## S substituting for Cu at the (112)[11̄0] symmetric tilt grain boundary in θ-CuAl₂, solute coverage 1.21 atoms/nm²
DFT-PBEsol results
remark: not checked against measurements; may include another fault beside the boundary; a lower structure may exist
ΔE_seg, most stable site, referenced to the like site in bulk CuAl₂ (negative for binding): -1.15 eV